DFT results

With GGA-PBEsol, we obtain for Cd4Hg2S3Se2Te (space group C2) (remark: doubtful: it relaxed to a cell whose proportions differ from the given one's by over 8%) an average volume per atom of 27.5 Å³/atom.

With HSE, we obtain for AuIRb2 (space group Fm-3m) a D_calc of 4.994 g/cc, a mean nearest-neighbour distance of 3.766 Å, a lattice parameter a of 8.698 Å and an average Rb-site bond length (8 nearest neighbors) of 3.766 Å.

Calculations on OTi3 (space group Cmcm) with GGA-PBEsol yield a wavenumber of the lowest-lying optical phonon at the Brillouin zone centre (negative if imaginary) of 88.34 cm-1.

Calculations on Cd3Hg2S5 (space group R3m) (-3% uniaxial strain along [0001], other dimensions held) with HSE (remark: without LO-TO splitting) yield a highest phonon wavenumber at q = 0 (without LO–TO splitting) of 305 cm-1.